Calculated properties

- orthorhombic Ru₃GaAl₂ (space group Cmmm, orthorhombic): HSE06 electronic DOS in a window of about ±0.2 eV centered on the Fermi energy 0.663 states/eV per atom